Crystal; Symmetry; observed; Functional; Remark; Pugh's ductility index (B/G); Compressional wave velocity [km s⁻¹]; Shear wave velocity [km s⁻¹]; Average sound velocity [km s⁻¹]; ΘD [K]; Minimum lattice thermal conductivity [W/(m·K)]
TiTaWIr; F-43m; -; r2SCAN meta-GGA; metallic, and in good metals electrons carry most of the heat; 2.06; 5.14; 2.79; 3.11; 369; 0.95
monoclinic Nb5Ta11; Pm, monoclinic; -; r2SCAN meta-GGA; metallic, and in good metals electrons carry most of the heat; 3.52; 4.36; 1.98; 2.23; 253; 0.67
tetragonal Ni2Gd2O5; P4/mmm, tetragonal; -; r2SCAN+U; -; 2.59; 5.26; 2.66; 2.98; 392; 1.2
SrNiSi; P213; -; r2SCAN meta-GGA; metallic, and in good metals electrons carry most of the heat; 2.17; 5.11; 2.73; 3.05; 330; 0.78
orthorhombic SrAsF5; Pbcm, orthorhombic; -; r2SCAN meta-GGA; -; 1.92; 4.10; 2.27; 2.53; 307; 0.80
Ti3Co2Cu; P4/mmm; -; r2SCAN meta-GGA; metallic, and in good metals electrons carry most of the heat; 2.03; 6.16; 3.36; 3.74; 466; 1.3
orthorhombic La4SiO2; Cmcm, orthorhombic; -; r2SCAN meta-GGA; metallic, and in good metals electrons carry most of the heat; 1.93; 4.61; 2.55; 2.84; 299; 0.67
orthorhombic AuNb2N; Cmcm, orthorhombic; -; r2SCAN meta-GGA; metallic, and in good metals electrons carry most of the heat; 2.99; 5.21; 2.50; 2.82; 345; 0.96
monoclinic Pt6Ca2Si; C2/m, monoclinic; -; r2SCAN meta-GGA; metallic, and in good metals electrons carry most of the heat; 2.77; 4.19; 2.07; 2.32; 266; 0.68
triclinic In2Zn3O6; P1, triclinic; -; r2SCAN meta-GGA; -; 3.24; 5.77; 2.70; 3.04; 389; 1.1
monoclinic NiCuO2; C2/m, monoclinic; -; r2SCAN+U; -; 2.54; 6.38; 3.24; 3.63; 508; 1.6
monoclinic C9H7NO4Zn; C2/c, monoclinic; -; r2SCAN+rVV10; -; 2.03; 5.32; 2.90; 3.23; 464; 1.4
tetragonal Pt4IrNi3; I4/mmm, tetragonal; -; r2SCAN meta-GGA; metallic, and in good metals electrons carry most of the heat; 2.31; 4.73; 2.48; 2.77; 346; 0.95
rhombohedral PtTa2C; R-3m, rhombohedral; -; r2SCAN meta-GGA; metallic, and in good metals electrons carry most of the heat; 3.24; 4.77; 2.23; 2.51; 309; 0.88
rhombohedral Fe2LaSi; R-3m, rhombohedral; -; r2SCAN meta-GGA; metallic, and in good metals electrons carry most of the heat; 2.34; 4.95; 2.58; 2.89; 323; 0.79
rhombohedral Ni2Co3; R-3m, rhombohedral; -; r2SCAN meta-GGA; metallic, and in good metals electrons carry most of the heat; 2.10; 6.31; 3.40; 3.80; 514; 1.5
high-pressure orthorhombic FeP4; -; -; r2SCAN meta-GGA; -; 1.12; 8.71; 5.57; 6.12; 754; 1.9
tetragonal Ga2Y; I41/amd, tetragonal; -; r2SCAN meta-GGA; metallic, and in good metals electrons carry most of the heat; 1.48; 5.12; 3.05; 3.38; 366; 0.82
rhombohedral SnIn4GeS8; R3m, rhombohedral; -; r2SCAN+rVV10; metallic, and in good metals electrons carry most of the heat; 9.25; 3.96; 1.22; 1.39; 143; 0.43
orthorhombic Cr3CAs; Cmcm, orthorhombic; -; r2SCAN meta-GGA; metallic, and in good metals electrons carry most of the heat; 1.36; 5.85; 3.57; 3.94; 504; 1.3
orthorhombic AuPtAgO4; Imma, orthorhombic; -; r2SCAN meta-GGA; -; 6.28; 3.86; 1.40; 1.59; 198; 0.65
monoclinic NiCa2AsO6; P21/m, monoclinic; -; r2SCAN+U; -; 1.96; 7.32; 4.03; 4.49; 610; 1.8
tetragonal CuIrLaGe2; I-4m2, tetragonal; -; r2SCAN meta-GGA; metallic, and in good metals electrons carry most of the heat; 2.87; 4.19; 2.04; 2.30; 258; 0.66
monoclinic AlGa3Pd2Sc2; Cm, monoclinic; -; r2SCAN meta-GGA; metallic, and in good metals electrons carry most of the heat; 2.09; 5.38; 2.91; 3.25; 377; 0.95
hexagonal Ga2Ni3Tb; P6/mmm, hexagonal; -; r2SCAN meta-GGA; metallic, and in good metals electrons carry most of the heat; 2.15; 5.03; 2.69; 3.01; 366; 0.97
triclinic W2AgYO8; P-1, triclinic; -; r2SCAN meta-GGA; -; 2.24; 4.45; 2.35; 2.63; 334; 0.93
Mg3GeN; Pm-3m; -; r2SCAN meta-GGA; metallic, and in good metals electrons carry most of the heat; 1.77; 6.64; 3.77; 4.19; 503; 1.3
monoclinic Zn5Pt2Sc4; P2/m, monoclinic; -; r2SCAN meta-GGA; metallic, and in good metals electrons carry most of the heat; 3.28; 3.98; 1.85; 2.09; 237; 0.62
Mg4Ag3; R-3; -; r2SCAN meta-GGA; metallic, and in good metals electrons carry most of the heat; 2.13; 4.41; 2.37; 2.65; 298; 0.73
rock-salt CdS; -; "CdS (P63mc): Debye temperature = 210 K (300 K); CdS (hexagonal, point group 6mm, P63mc): longitudinal speed of sound = 4500 m/s (single crystal, extensional mode); CdS (wurtzite, P63mc): transverse speed of sound = 1.84 km/s"; r2SCAN meta-GGA; -; 2.13; 4.76; 2.56; 2.86; 312; 0.74
monoclinic Zn2Y3Ge4; C2/m, monoclinic; -; r2SCAN meta-GGA; metallic, and in good metals electrons carry most of the heat; 1.83; 4.77; 2.68; 2.98; 326; 0.76
tetragonal Ga5Mn2Ta; I4/mmm, tetragonal; -; r2SCAN meta-GGA; metallic, and in good metals electrons carry most of the heat; 1.80; 4.68; 2.64; 2.94; 357; 0.92